| compound | space group | system | method | remark | result |
|---|---|---|---|---|---|
| Pt12WMg3 | P4/mmm, #123 | Ca_Mg defect (site 1 of 2), 1 in 6 | r2SCAN+rVV10 | - | substitution energy E_sub 0.04 eV |
| BaCaCdAs2 | Cmc21 | (100) surface, 6.6 Å film | TM | - | calculated band-gap energy 0.52 eV |
| Pd3Sb2 | Ibam, #72 | (010) face, 21.7 Å film | LDA | - | near-Fermi-level density of states (DOS, window half-width ≈ 0.2 eV) 0.410 states/eV per atom |
| AlY | Cmcm, #63 | (001) face, 11.0 Å film | PBEsol | - | calculated band-gap energy 0.00 eV |
| SnCd2S4 | I-4, #82 | - | r²SCAN | - | mean atomic volume 25.8 Å³/atom |
| MoTi2S6 | - | free-standing 2D crystal | LDA (VWN) | doubtful: the average over energy may be far from the value at the Fermi level itself, and can even change the other way | near-Fermi-level density of states (DOS, window half-width ≈ 0.4 eV) 0.630 states/eV per atom |
| Hf4SnC2Se | P-6m2 | S substituting for Se, 1 in 4 | PBEsol | - | substitution energy E_sub -0.71 eV |
| AlInTe3 | P21/c, #14 | - | mBEEF | - | CBM effective mass 0.61 m_0 |
| Sn3Cl8 | P21/c, #14 | - | rVV10 | doubtful | CBM effective mass 3.08 m_0 |
| MAX-phase GaTi2C | - | Pt_Ga defect, 1 in 8 | r2SCAN+rVV10 | - | near-Fermi-level density of states (DOS, window half-width ≈ 0.4 eV) 0.452 states/eV per atom |
| r-BN | R3m | neutral B interstitial, 50-atom cell | OFR2 | - | net spin magnetization integrated over the cell 1 μ_B; largest local spin magnetic moment μ_spin 0.236 μ_B |
| MnPd4Cu4 | I4/mmm | (100) surface, 7.9 Å film | LDA | - | work function φ 4.87 eV |
| ZrCaLi2As4 | P4mm, #99 | Mg_Li defect, 25% Mg | r²SCAN | - | length of lattice vector a 3.862 Å; length of lattice vector c 10.44 Å; average nearest-neighbor distance at the 8-coordinate dopant site 2.669 Å; atomic volume change ΔΩ/Ω0 2.016 % |
| sodium hexafluorostannate(IV) (Na2SnF6) | P-31m, #162 | Pb_Na defect, 1 in 6 | LDA | - | calculated largest gap near EF 3.908 eV; calculated energy gap between occupied and unoccupied states 0.000 eV |
| AlB2 | P6/mmm | Ga substituting for B, 1 in 48 | optB88-vdW | doubtful: it includes the strain energy of another functional's geometry | substitution energy E_sub 3.35 eV |
| ordered Sn0.5Si1.5S3 | R3, #146 | - | LDA | - | CBM effective mass 0.69 m_0 |
| HfZrMoIr | F-43m | - | PBEsol+DMFT | - | maximum PM-phase persistent d-shell moment 0.214 μ_B; largest unscreened (instantaneous) d-shell local moment 1.689 μ_B; quasiparticle mass enhancement 1.098 |
| 2H-moly disulfide | - | Pd_Mo defect, 1 in 18 | LDA | doubtful: it includes the strain energy of another functional's geometry | substitution energy E_sub 5.18 eV |
| Ag5Zr3 | P4/mmm, #123 | - | HSE06 | - | near-Fermi-level density of states (DOS, window half-width ≈ 0.2 eV) 0.441 states/eV per atom |
| CuMgSb | Cmc21, #36 | Li_i^{0} defect, 24-atom cell | r²SCAN | - | maximum change in position of a host atom 0.232 Å |
| InLa5Se4 | I4/m, #87 | - | BEEF-vdW | doubtful: it includes the strain energy of another functional's geometry | ΔHf -1.65 eV atom⁻¹ |
| TaCuGe2 | P4/nmm | neutral B interstitial, 32-atom cell | SOGGA | - | near-Fermi-level density of states (DOS, window half-width ≈ 0.4 eV) 0.286 states/eV per atom |
| BiPdS | P213, #198 | I_S defect, 1 in 8 | HSE06 | - | near-Fermi-level density of states (DOS, window half-width ≈ 0.4 eV) 0.250 states/eV per atom |
| Nb4TaSe2S2 | C2/m, #12 | - | PBEsol | - | frequency of the lowest Γ-point optical mode (negative values denote imaginary frequencies) 110.8 1/cm |
| AlGa2Ag3Se6 | I-4, #82 | Ge_Ga defect (site 2 of 3), 1 in 4 | r²SCAN | - | substitution energy E_sub 1.89 eV |
| ThAsS | P4/nmm | (100) surface, 6.0 Å film | MACE-MPA-0 (machine-learned potential) | - | specific surface energy 1.01 J m-2 |
| ordered W0.4Mo0.6S0.8Se1.2 | Cm, #8 | free-standing 2D crystal, 2 layers | HSE12s | - | calculated Eg^dir 1.825 eV |
| CdBeSe2 | Pmc21, #26 | (110) face, 13.5 Å film | r2SCAN+D3(BJ)-ATM | - | calculated band-gap energy 2.35 eV |
| Au2IrSc | P4/mmm, #123 | V_Au^{0} defect, 32-atom cell | HSE06 | - | near-Fermi-level density of states (DOS, window half-width ≈ 0.4 eV) 0.181 states/eV per atom |
| Pd4Au3Sn | I4/mmm | (100) surface, 8.4 Å film | HSE06 | doubtful | near-Fermi-level density of states (DOS, window half-width ≈ 0.2 eV) 0.292 states/eV per atom |
| SnCuBaSb | Cmcm, #63 | - | r²SCAN | - | near-Fermi-level density of states (DOS, window half-width ≈ 0.2 eV) 0.356 states/eV per atom |
| Mn2Sr2BaSi4O14 | C2, #5 | V_Mn^{0} defect (4-fold site), 46-atom cell | HSE06 | - | maximum change in position of a host atom 0.352 Å |